DFT results

| crystal | case | functional | result |
|---|---|---|---|
| gaseous Te(OMe) | name: methoxotellurium | ωB97M-V//ωB97X-D3(BJ) | Te 5p AO contribution to the ionized MO (vertical ionization) 94 %; RMS radius of the orbital vacated by vertical ionization 1.6 Å |
| gaseous TeMe2 | name: dimethyltellurium | ωB97M-V//ωB97X-D3(BJ) | Te 5p AO contribution to the ionized MO (vertical ionization) 94 %; H 1s AO contribution to the ionized MO (vertical ionization) 5 %; RMS radius of the orbital vacated by vertical ionization 1.7 Å |
| gaseous TeS | name: tellurium monosulfide | ωB97M-V//ωB97X-D3(BJ) | Te 5p AO contribution to the ionized MO (vertical ionization) 52 %; S 3p AO contribution to the ionized MO (vertical ionization) 47 %; RMS radius of the orbital vacated by vertical ionization 1.9 Å |
| gaseous Te(OH)(OiPr) | name: hydroxo(isopropoxo)tellurium | ωB97M-V//ωB97X-D3(BJ) | Te 5p AO contribution to the ionized MO (vertical ionization) 88 %; O 2p AO contribution to the ionized MO (vertical ionization) 8 %; RMS radius of the orbital vacated by vertical ionization 1.6 Å |
| gaseous TeMe(NCO) | name: (isocyanato)(methyl)tellurium | ωB97M-V//ωB97X-D3(BJ) | Te 5p AO contribution to the ionized MO (vertical ionization) 83 %; N 2p AO contribution to the ionized MO (vertical ionization) 7 %; O 2p AO contribution to the ionized MO (vertical ionization) 5 %; RMS radius of the orbital vacated by vertical ionization 1.9 Å |
| gaseous Te(iPr)2 | name: diisopropyltellurium | ωB97M-V//ωB97X-D3(BJ) | Te 5p AO contribution to the ionized MO (vertical ionization) 95 %; RMS radius of the orbital vacated by vertical ionization 1.7 Å |
| gaseous TeI | name: tellurium monoiodide | ωB97M-V//ωB97X-D3(BJ) | Te 5p AO contribution to the ionized MO (vertical ionization) 82 %; I 5p AO contribution to the ionized MO (vertical ionization) 18 %; RMS radius of the orbital vacated by vertical ionization 1.9 Å |
| gaseous TeEtF | name: ethylfluorotellurium | ωB97M-V//ωB97X-D3(BJ) | Te 5p AO contribution to the ionized MO (vertical ionization) 90 %; F 2p AO contribution to the ionized MO (vertical ionization) 6 %; RMS radius of the orbital vacated by vertical ionization 1.6 Å |
| gaseous TeCl(NMe2) | name: chloro(dimethylamido)tellurium | ωB97M-V//ωB97X-D3(BJ) | Te 5p AO contribution to the ionized MO (vertical ionization) 85 %; Cl 3p AO contribution to the ionized MO (vertical ionization) 12 %; RMS radius of the orbital vacated by vertical ionization 1.8 Å |
| gaseous TeH(OSiMe3) | name: hydrido(trimethylsiloxo)tellurium | ωB97M-V//ωB97X-D3(BJ) | Te 5p AO contribution to the ionized MO (vertical ionization) 88 %; O 2p AO contribution to the ionized MO (vertical ionization) 9 %; RMS radius of the orbital vacated by vertical ionization 1.6 Å |
| gaseous TeEt2 | name: diethyltellurium | ωB97M-V//ωB97X-D3(BJ) | Te 5p AO contribution to the ionized MO (vertical ionization) 94 %; RMS radius of the orbital vacated by vertical ionization 1.7 Å |
| gaseous Te(NH2)(NEtMe) | name: amido(ethylmethylamido)tellurium | ωB97M-V//ωB97X-D3(BJ) | Te 5p AO contribution to the ionized MO (vertical ionization) 94 %; RMS radius of the orbital vacated by vertical ionization 1.7 Å |
| gaseous Te(NH2)2 | name: diamidotellurium | ωB97M-V//ωB97X-D3(BJ) | Te 5p AO contribution to the ionized MO (vertical ionization) 96 %; RMS radius of the orbital vacated by vertical ionization 1.6 Å |